Simulation summary

Formula  Space group  Method  Average interband contribution to Im(ε) in the 800–2500 nm range
monoclinic La6GeSe5  C2/m  r2SCAN+rVV10  2.0
monoclinic PtY4AsS2  P2/m  DFT-r2SCAN  18
tetragonal MgCa2Sr  P4mm  DFT-r2SCAN  22
tetragonal RhHfSr  P4/nmm  DFT-r2SCAN  20
hexagonal Ga5PdSc3  P-62m  DFT-r2SCAN  27
tetragonal ZnRu2La3  P4/mmm  DFT-r2SCAN  33
monoclinic Zr3HfN  Cm  DFT-r2SCAN  36
La2Rh3Ir2B4  Fmmm  DFT-r2SCAN  26
tetragonal Pt5MnSb  P4/mmm  DFT-r2SCAN  41
monoclinic Rh2Y2Ge  C2/c  DFT-r2SCAN  35
orthorhombic BiCuTi  Pmma  r2SCAN+rVV10  24
Sc2Rh5Ge  Pbam  DFT-r2SCAN  40
Sc2SbP  R-3m  DFT-r2SCAN  13
tetragonal Au6AgCu  P4/mmm  DFT-r2SCAN  13
tetragonal AgPdSr2N  P4/mmm  DFT-r2SCAN  13
orthorhombic InSr4Ge3  Pmm2  DFT-r2SCAN  8.0
tetragonal Al3SrSi  I4mm  DFT-r2SCAN  20
tetragonal Sn4Au3MgSr2  P-4m2  DFT-r2SCAN  25
YZrAs  I4/mmm  DFT-r2SCAN  29
orthorhombic Ir3Sc2Si5  Ibam  DFT-r2SCAN  29
hexagonal Rh6MgSi4  P-6m2  DFT-r2SCAN  27
trigonal AlMnCrC  P-3m1  DFT-r2SCAN  26
Ba2Zn2Al3  C2/m  DFT-r2SCAN  27
Fe3Co2  R-3m  DFT-r2SCAN  18